We ran DFT-r2SCAN on a Ga atom (bonded to 4 O at 1.82 to 1.86 Å) in underdense amorphous InGaZnO₄ of density 5.24 g/cm³ (defect-free, quenched sample 6) (remark: such values missed their lab check; a learned potential made the glass) and found that its quadrupole coupling C_Q of ⁷¹Ga is 11.9 MHz and its field-gradient asymmetry η is 0.88.